| Compound | Space group | Case | Functional | Remark | Result |
|---|---|---|---|---|---|
| O$_2$Zr | #29 | $\mathrm{C_{i}}$ | r2SCAN | - | shortest C–O bond length, q = +4 1.29 Å; shortest C–O bond length, q = +2 1.30 Å; shortest C–O bond length, q = 0 1.30 Å; shortest C–O bond length, q = -1 1.37 Å; shortest C–O bond length, q = -2 1.40 Å |
| tetragonal (P42/nmc) HfO2 with Bi on 12.5% of the cation sites and compensating vacancies on 3.12% of the O sites | - | stress-free, one quasi-random Hf28Bi4O62 cell | r2SCAN+rVV10 | not checked against measurements; the tetragonal cell is distorted, and is tetragonal only on average | tr(ε$_∞$)/3 4.97 |
| gaseous Hf(MeCp)Me(OMe) | - | name: methoxo(methyl)(methylcyclopentadienyl)hafnium | ωB97M-V without VV10//ωB97X-D3(BJ) | not checked against measurements | isotropic static electronic polarizability 21.2 Å^3 |
| amorphous In-Zn-O with In:Zn = 2:1 | - | O atom (bonded to 2 In and 2 Zn at 2.00 to 2.19 Å), non-defective cell, melt-quench realization 1 | LAK on r2SCAN geometries | such values missed their lab check; a learned potential made the glass | C_Q(¹⁷O) -2.57 MHz |
| hafnium-doped wurtzite AlN (6.25% of the cation sites) with 2.08% compensating cation vacancies | - | (0001) film, biaxial strain ε = +3%, one Al$_{44}$Hf$_3$N$_{48}$ quasirandom cell, no domain walls | r2SCAN+rVV10 | - | clamped-ion piezoelectric coefficient e33 -0.28 C m⁻²; internal-relaxation part of the piezoelectric stress coefficient e33 2.83 C m⁻²; clamped-ion elastic modulus C33 401 GPa |
| Sn-site In in free-standing 1T-SnS$_2$ single layer | - | - | rev-vdW-DF2 | one charge is never the lowest in HSE06 (negative U); such values missed their lab check | transition level ε(1+/0) measured from the VBM 0.39 eV; donor ionization energy (1+/0) 1.10 eV; absolute (+1/0) transition level (vacuum level = 0) -6.56 eV; acceptor ionization energy (0/1-) 0.49 eV; transition level ε(0/1-) measured down from the CBM 0.99 eV; absolute (0/-1) transition level (vacuum level = 0) -6.46 eV |
| fcc-Cu(111)/melt-quenched-W$_2$B/fcc-Cu(111) stack with a barrier of about 10 Å | - | lowest-energy sample out of 3 small ones, listed bottom-up, close-packed directions aligned, the two leads aligned | r2SCAN | this method missed its lab check; a learned potential made the glass; the film has reacted with the leads | rigid work of separation at the weakest rigid cut 3.09 J/m2; relaxed work of separation at the weakest rigid cut 3.04 J/m2; W$_{sep}$ (rigid), lower Cu to W$_2$B 3.83 J/m2; rigid-cut work of separation, W$_2$B/upper Cu 3.56 J/m2 |
| β-Sn (312) twin GB | - | - | r2SCAN | not checked against measurements; r2SCAN puts another bulk phase lower; may depend on the cell's size | interfacial work of separation 0.83 J/m2 |
| SF$_6$ on an otherwise clean Co(0001) surface | - | coverage 1.19 per nm², reacted: split into SF4 (on Co) and 2 × F (on Co), 2 S-F bonds opened | vdW-DF2 | the same calculation in r2SCAN+rVV10 missed its lab check; other products may be lower | reactive chemisorption energy, gas-phase reference (negative = exothermic) -3.71 eV |
| gas-phase reaction Zr(NMe2)3(O2CH) → Zr(NMe2)3 + O2CH | - | - | ωB97M(2)//PBE0-D3(BJ) | not checked against measurements; the functionals disagree widely | bond strength as the dissociation enthalpy at T = 298 K 555.0 kJ/mol |
| clean ruthenium (0001) surface | - | reaction Ru(chd)(CO)3 → C9H7O3Ru* + H* (by C-H scission; Ru(chd)(CO)3 = tricarbonyl(1,3-cyclohexadiene)ruthenium) at a full inhibitor layer of bis(dimethylamino)dimethylsilane (bound by SiMe2(NMe2)2 → SiC6H17N2* + ½ H2; 1.9 per nm²), in-plane cell area 1.57 nm² | r2SCAN+rVV10 | an unconfirmed saddle; the inhibitors move aside, over an unknown barrier | d$_{TS}$(C–H), reacting atoms 1.57 Å; d$_{TS}$(H–Ru), reacting atoms 2.76 Å; d$_{TS}$(C–Ru), reacting atoms 3.60 Å |
| decomposition of adsorbed CHCHC to adsorbed CHC and adsorbed CH on Rh(111) with 7.9 preadsorbed O atoms per nm² | - | slab cell with a surface area of 1.01 nm² | RPBE//rev-vdW-DF2 | the layer rearranges into a higher form than its reference, and a lower one may exist; the search may have missed a lower arrangement of the layer | transition-state energy relative to the adsorbed reactant 1.53 eV; reverse activation barrier from the separately adsorbed products 1.05 eV; TS energy shift, covered minus clean surface, gas-referenced 2.14 eV |
| atomic B on the Ru/Si-terminated CsCl-type RuSi(110) surface | - | B areal density 1.4 nm⁻², minimum-energy site | rev-vdW-DF2 | - | vertical offset of B above the highest atoms of the clean substrate 0.14 Å; B–Si NN distance 1.93 Å; B–Ru NN distance 2.13 Å; partial charge on B from Bader analysis -1.11 e |
| Pd single atom + 21.8° 5/7 tilt GB (N-N bonds) in free-standing h-BN monolayer | - | - | rev-vdW-DF2 on r2SCAN+rVV10 geometries | not checked against measurements | penetration barrier from above, relative to the landing site 2.96 eV; activation energy for passing through the sheet from below, starting from the landing site 2.94 eV |
| HfCl$_4$ on unpassivated GaAs(110) | - | intact molecule, surface coverage 0.74 nm^-2 | rev-vdW-DF2//r2SCAN+rVV10 | the same calculation in r2SCAN+rVV10 missed its lab check | binding energy to the surface (negative if bound) -0.88 eV |
| substitutional W on Al sites at the (101)[010] symmetric tilt grain boundary of θ-phase CuAl$_2$ | - | most stable site, solute coverage of 1 atom per 0.92 nm² | r2SCAN | a lower structure of the clean boundary exists | solute-to-nearest-Al distance for the W solute 2.62 Å; solute-to-nearest-Cu distance for the W solute 2.78 Å; Bader charge of solute W -1.39 e; atomic volume of the W solute (Voronoi) 16.1 Å^3 |
| non-crystalline Si$_3$N$_4$ with 4.3 surface NH$_2$ and 4.3 surface NH per square nanometer | - | reaction [C2H3O2]* + Ru(cymene)(chd) → [C2H3O2]Ru(cymene)* + chd (Ru(cymene)(chd) = (1,3-cyclohexadiene)(p-cymene)ruthenium) at a full inhibitor layer of acetic acid (bound by AcOH + NH2* → C2H3O2* + NH3; 4.3 per nm²), 1.16 nm² supercell, gas pressure 10 Pa | transition-state theory on optB88-vdW//r2SCAN+rVV10 | not checked against measurements; from a constrained structure, not a true saddle; its edge-sharing tetrahedra may be unusually reactive; one patch of a glass that a learned potential made; the slab has a lower form; the true top may be higher; with estimated vibrations | activation energy for reaction out of the adsorbed state from the Arrhenius equation at 250 °C 3.32 eV; base-10 logarithm of the unimolecular rate constant from the adsorbed state in s⁻¹ at 250 °C -17.7; log10 of the fraction of impinging molecules that react at 250 °C -25.9 |
| SiC | F-43m | coherent twin boundary on (111), a rotation twin, with 10×10²⁰ free electrons per cm³ | r2SCAN | - | expansion normal to the fault plane 0.009 Å |
| solid Ta(dmamp)2(NtBu)Cl | - | molecular crystal, space group P21/c, 4 formula units per primitive cell | r2SCAN+rVV10//rev-vdW-DF2 | the same calculation in rev-vdW-DF2 missed its lab check on differences between like compounds | E$_{sub}$ (no ZPE or thermal corrections) 129.1 kJ/mol; molar enthalpy of sublimation at T = 298 K, taken as the electronic sublimation energy minus 2RT 124.2 kJ/mol |
| In$_2$O$_3$ with an amorphous structure | - | In atom (bonded to 6 O; 3.46 Å from the defect) at interstitial H (charge +1; as a hydroxyl; nearest metals In at 2.7 Å, In at 2.8 Å, In at 3.1 Å, In at 3.2 Å and In at 3.2 Å) | r2SCAN | not checked against measurements; a learned potential made the glass; includes a lasting rearrangement of the glass; without the cell's charged background, about 0.2 eV higher per unit of positive charge; with the core hole its sign may differ | In 1s XPS binding energy shift (initial-state approximation) referenced to the mean of all In sites in the defect-free film 0.12 eV; initial-state contribution to the In 1s binding energy shift, referenced to the same atom with no defect present 0.04 eV |
| wz-AlN with a cation-site La concentration of 33.3% | - | (0001) film, biaxial strain ε = +2%, one Al$_{32}$La$_{16}$N$_{48}$ quasirandom cell, no domain walls | r2SCAN+rVV10 | not checked against measurements | piezoelectric stress coefficient e$_{33}$ 1.33 C m⁻²; piezoelectric stress coefficient e$_{31}$ -0.71 C m⁻²; piezoelectric stress coefficient e$_{15}$ -0.66 C m⁻²; e$_{31}$,f -1.28 C m⁻² |
| an adlayer of atomic O on Si/Ti-terminated C54-TiSi2(131) (axes a < b < c) | - | 1.11 nm² cell | RPBE//rev-vdW-DF2 | not checked against measurements; the surface itself rearranges; lies above a mixture of thinner and denser layers in rev-vdW-DF2 | integral formation energy per adsorbate at 13.6 nm⁻², referred to gaseous O$_2$ -3.35 eV |
| hydroxylated monoclinic HfO$_2$($\bar{1}$11) surface (2.3 terminal OH/nm², 2.3 bridging OH/nm²) | - | Hf atom (in C9H24HfN3O3; bonded to 3 N, and to 2 O of the surface) of the adsorbed product of the step O-Hf(NEtMe)3* + O3 → O-Hf(NEtMe)2(NMeCHMe-OOOH)* (earlier: Hf(NEtMe)4 binds at O-H and loses NEtMe as HNEtMe), θ = 0.76 nm⁻² | HSE06 ΔSCF on r2SCAN+rVV10 geometries | not checked against measurements; the product may have lower forms; less sure for a transition metal in a compound | Hf 4f7/2 XPS chemical shift vs. Hf bonded to 4 N in TEMAHf vapor 0.69 eV |
| free pair of neutral oxygen and cadmium atoms | - | lowest electronic state found, relative to the separated-atom limit | scalar-relativistic PBE0 | not checked against measurements | potential energy of interaction with the atoms 0.5 Å apart 778.7 eV; potential energy of interaction with the atoms 0.6 Å apart 427.2 eV; potential energy of interaction with the atoms 0.7 Å apart 244.7 eV; potential energy of interaction with the atoms 0.8 Å apart 145.9 eV; potential energy of interaction with the atoms 0.9 Å apart 89.14 eV; potential energy of interaction with the atoms 1 Å apart 54.79 eV |